Simulation summary

monoclinic Mn2FeO5(OH) [P21] / r2SCAN+U / highest magnetic moment on any atom 3.88 Bohr magnetons / spontaneous magnetization 0.00 T / energy of the lowest non-ferromagnetic order relative to the ferromagnetic state -42 meV per magnetic atom
monoclinic NiCrVO6 [Cm] / r2SCAN+U / highest magnetic moment on any atom 1.66 Bohr magnetons / spontaneous magnetization 0.00 T / energy of the lowest non-ferromagnetic order relative to the ferromagnetic state -55 meV per magnetic atom
Tl3TiTe5 [P63/mcm] / r2SCAN+rVV10 (remark: the magnetic order is undecided) / highest magnetic moment on any atom 0.21 Bohr magnetons / spontaneous magnetization 0.04 T / absolute value of the spin polarization at E_F 34 % / energy of the lowest non-ferromagnetic order relative to the ferromagnetic state 3 meV per magnetic atom
tetragonal Mn4Fe2GaGe [P-4m2] / r2SCAN / highest magnetic moment on any atom 3.68 Bohr magnetons / spontaneous magnetization 0.27 T / absolute value of the spin polarization at E_F 3 % / energy of the lowest non-ferromagnetic order relative to the ferromagnetic state -65.3 meV per magnetic atom